Computed values

transition-state theory on optB88-vdW//r²SCAN+rVV10 predicts that the reaction Si2H6 → SiH3* + SiH3* on amorphous HfO2 surface with an OH density of 6.7 nm⁻² (A = 1.19 nm², P = 10 Pa) (remark: r2SCAN+rVV10 missed its lab check on sticking probabilities; one patch of a glass that a learned potential made; other bonds change too; the product can fall back, so it assumes a further step that takes 1 s; with estimated vibrations) has a log10 of the net turnover frequency in s⁻¹ at 150 °C, neglecting competing reactions of -7.5, a log10 of the net turnover frequency in s⁻¹ at 250 °C, neglecting competing reactions of -8.7, a log10 of the net turnover frequency in s⁻¹ at 350 °C, neglecting competing reactions of -9.4 and a log10 of the net turnover frequency in s⁻¹ at 450 °C, neglecting competing reactions of -10.0.